When AgSrBa (C2/m) is calculated with r2SCAN meta-GGA, the field gradient Vzz (Ba) is -1.78 ×10²¹ V/m², the field gradient's asymmetry (Ba) is 0.43, the quadrupole coupling size (Ba) is 10.1 MHz, the highest NQR line (Ba) is 5.22 MHz, the field gradient Vzz (Sr) is 1.61 ×10²¹ V/m² and the field gradient's asymmetry (Sr) is 0.73.

When RbBiNiCl6 (P312) is calculated with r²SCAN+U+rVV10, the field gradient Vzz (Cl) is -9.17 ×10²¹ V/m², the field gradient's asymmetry (Cl) is 0.52, the quadrupole coupling size (Cl) is 18.1 MHz and the highest NQR line (Cl) is 9.45 MHz.

We ran r2SCAN meta-GGA on Ba2ZnO3 (C2/c) and found that its field gradient Vzz (Ba) is -9.73 ×10²¹ V/m², its field gradient's asymmetry (Ba) is 0.94, its quadrupole coupling size (Ba) is 55.5 MHz, its highest NQR line (Ba) is 31.6 MHz, its field gradient Vzz (Zn) is 18.8 ×10²¹ V/m² and its field gradient's asymmetry (Zn) is 0.19.

When Cs2Mg(SO4)2·6H2O (P21/c) is calculated with r2SCAN meta-GGA, the field gradient Vzz (Cs) is 3.25 ×10²¹ V/m², the field gradient's asymmetry (Cs) is 0.78, the quadrupole coupling size (Cs) is 0.269 MHz, the highest NQR line (Cs) is 0.054 MHz, the field gradient Vzz (Mg) is -0.79 ×10²¹ V/m² and the field gradient's asymmetry (Mg) is 0.69.